* calcium metastannate in #148, platinum substitutional on tin (PtSn), 1 in 8: vdW-DF3-opt1 (remark: doubtful: it includes the strain energy of another functional's geometry) substitution energy E_sub 3.55 eV
* Nb3 Te2 in #139: r2SCAN+rVV10 DOS within ~0.4 eV of EF 0.517 states/eV per atom
* As1 Ba1 Pd1, (11-20) film, about 9 Å thick, with Pt for the outermost Pd: r²SCAN DOS within ~0.2 eV of EF 0.796 states/eV per atom
* Ge1 Hf2 N1 in #194: r²SCAN lattice parameter a 3.243 Å, c lattice constant 13.33 Å
* Br5 Ca4 P1 in #12, germanium substitutional on phosphorus (GeP), 1 in 4: BEEF-vdW computed ε(lowest unoccupied) − ε(highest occupied) 0.483 eV
* Al4 Cu2 Ir2 Ru1 in #119, (100) surface, 4.0 Å film: r²SCAN surface energy σ 1.07 J m⁻²
* O4 Ta1 W1 in #31, (100) surface, 8.3 Å film: HSE06 (remark: doubtful: it includes the strain energy of another functional's geometry) surface energy σ 1.23 J m⁻²
* Sn3 Zn3 Zr2 in #47: LDA DOS within ~0.4 eV of EF 0.465 states/eV per atom
* Al2 Co10 Nb1 Pt2 W1 in #44: PBEsol formation energy from the elements -0.21 eV/atom
* Co7 Ge6 Zr4 in #229, cadmium substitutional on zirconium (CdZr), 1 in 8: PBEsol substitution energy E_sub 2.81 eV
* Cu1 Sc1 Zr4 in #123, (110) surface, 8.9 Å film: vdW-DF-cx WF 2.99 eV
* Ag3 Cu2 Y6 Zn1 in #107: PBEsol cell volume per atom 21.8 Å³/atom
* Ba1 O3 Sn2 in #52, neutral vacancy on the barium sublattice (VBa), 24-atom cell, from the pure elements: LDA (remark: doubtful: it includes the strain energy of another functional's geometry) defect formation enthalpy ΔHf 6.78 eV
* Al10 As3 Ga2 P5 Sb4 in #8: optPBE-vdW GaAl5As4Sb2–GaAl5P4Sb2 mixing energy (P3m1 endmembers as reference) 5.297 meV/atom
* Ba1 Cu3 S3 in #148, neutral vacancy on the sulfur sublattice (VS), 28-atom cell, from the pure elements: optB88-vdW (remark: doubtful: it includes the strain energy of another functional's geometry) defect formation enthalpy ΔHf 2.06 eV
* Ca5 S6 Sr1 in #12, (010) surface, 12.1 Å film: HISS electron affinity (EA) 1.86 eV